Simulation summary

1. gaseous Fe(CO)(NO)2⁻, doublet, anion of: carbonyldinitrosyliron: ωB97X-D3(BJ) distance between the iron and carbon atoms 1.854 Å, distance between the central Fe atom and a coordinating N atom 1.742 Å, smallest C–Fe–N bond angle 114 degrees, maximum bond angle θ(C-Fe-N) 115 degrees, bond angle ∠(N–Fe–N) 131 degrees
2. gaseous Fe(CO)4(PF3): PBE0-D3(BJ) r(Fe-C) between the central atom and the ligand 1.782 Å, r(Fe-P) between the central atom and the ligand 2.080 Å, intrinsic atomic orbital charge on the central Fe 0.37 e, central-atom Fe charge from Bader charge analysis 0.58 e
3. gaseous FeMe⁺, quintet, cation of: methyliron: ωB97X-D3(BJ) distance between the iron and carbon atoms 1.946 Å
4. gaseous Fe(CO)2(NO)2⁻, doublet, anion of: dicarbonyldinitrosyliron: ωB97X-D3(BJ) distance between the central Fe atom and a coordinating C atom 1.813 Å, distance between the central Fe atom and a coordinating N atom 1.771 Å, bond angle ∠(C–Fe–C) 93 degrees, angle between the Fe–C and Fe–N bonds 110 degrees, bond angle ∠(N–Fe–N) 121 degrees
5. gaseous Fe(CO)4(PH3), name: tetracarbonyl(phosphine)iron: ωB97X-D3(BJ) distance between the central Fe atom and a coordinating C atom 1.795 Å, distance between the iron and phosphorus atoms 2.196 Å, minimum C-Fe-C angle 91 degrees, maximum bond angle θ(C-Fe-C) 120 degrees, smallest C–Fe–P bond angle 89 degrees, maximum bond angle θ(C-Fe-P) 180 degrees
6. gaseous Fe(CO)3(N2)⁺, quartet, cation of: tricarbonyl(dinitrogen)iron: ωB97X-D3(BJ) (remark: a ground state's spin is unsure) distance between the central Fe atom and a coordinating C atom 2.024 Å, distance between the central Fe atom and a coordinating N atom 2.121 Å, minimum C-Fe-C angle 110 degrees, maximum bond angle θ(C-Fe-C) 111 degrees, smallest C–Fe–N bond angle 108 degrees, maximum bond angle θ(C-Fe-N) 109 degrees
7. gaseous Fe(CO)3(NH3)⁺, quartet, cation of: amminetricarbonyliron: ωB97X-D3(BJ) (remark: a ground state's spin is unsure) distance between the central Fe atom and a coordinating C atom 2.005 Å, distance between the iron and nitrogen atoms 2.115 Å, bond angle ∠(C–Fe–C) 109 degrees, angle between the Fe–C and Fe–N bonds 110 degrees